First-principles data

Formula & Symmetry & Theory & Result \\
\hline
fingerite (Cu$_{11}$V$_6$O$_{26}$) & - & r²SCAN+U, with PBEsol+U's ε∞ & highest Γ-point phonon frequency including LO–TO splitting 995 cm-1; refractive index for light polarised along the slowest principal axis 2.48 \\
CaCu3Sn4O12 & Im-3 & r²SCAN+U, with HSE06's ε∞ & highest Γ-point phonon frequency including LO–TO splitting 730 cm-1 \\
Gd$_4$Al$_4$O$_{11}$ (gadolinium aluminum oxide) & Pm, no. 6 & r²SCAN+rVV10, with PBEsol's ε∞ & highest Γ-point phonon frequency including LO–TO splitting 753 cm-1 \\
Zn$_3$ScMo$_2$O$_8$ (zinc scandium molybdenum oxide) & P$\bar{1}$, no. 2 & r²SCAN+U, with HSE06's ε∞ & highest Γ-point phonon frequency including LO–TO splitting 688 cm-1; refractive index for light polarised along the slowest principal axis 2.36 \\
Ba$_5$Nb$_3$O$_{13}$ (barium niobium oxide) & P6$_3$/m, no. 176 & r²SCAN, with HSE06's ε∞ & highest Γ-point phonon frequency including LO–TO splitting 838 cm-1; width of the range with a negative dielectric constant within the 770–1250 cm⁻¹ window 37.4 cm-1 \\
Gd$_2$MoO$_6$ (gadolinium molybdenum oxide) & I4$_1$/acd, no. 142 & r²SCAN+U, with HSE06's ε∞ & highest Γ-point phonon frequency including LO–TO splitting 922 cm-1; refractive index for light polarised along the slowest principal axis 2.03 \\
SrBiMnFeO6 & R3 & r²SCAN+U, with PBEsol+U's ε∞ & highest Γ-point phonon frequency including LO–TO splitting 673 cm-1 \\
PbNi$_2$V$_2$O$_8$ (lead nickel vanadium oxide) & I4$_1$cd, no. 110 & r²SCAN+U, with HSE06's ε∞ & highest Γ-point phonon frequency including LO–TO splitting 907 cm-1 \\